PBE run on HgZn3S3Se (P3m1) finished: elastic tensor component C13 = 36.84 GPa, elastic tensor component C33 = 118.0 GPa, elastic tensor component C44 = 22.04 GPa
PBEsol run on ZrZn2Al (#123) finished: elastic tensor component C13 = 71.04 GPa, elastic tensor component C33 = 186.8 GPa, elastic tensor component C44 = 84.52 GPa, Poisson's ratio (Hill) = 0.226, polycrystalline longitudinal sound velocity = 5.766 km s⁻¹, speed of sound (shear waves, polycrystal) = 3.432 km s⁻¹
rev-vdW-DF2 run on ZrNbCN (#123) finished: elastic tensor component C13 = 100.4 GPa, elastic tensor component C33 = 664.7 GPa, elastic tensor component C44 = 152.1 GPa, Poisson's ratio (Hill) = 0.228, polycrystalline longitudinal sound velocity = 8.303 km s⁻¹, speed of sound (shear waves, polycrystal) = 4.926 km s⁻¹
PBE run on Sc5AlN6 (#157) finished: elastic tensor component C13 = 102.6 GPa, elastic tensor component C33 = 247.6 GPa, elastic tensor component C44 = 128.5 GPa, Poisson's ratio (Hill) = 0.312, polycrystalline longitudinal sound velocity = 8.402 km s⁻¹, speed of sound (shear waves, polycrystal) = 4.392 km s⁻¹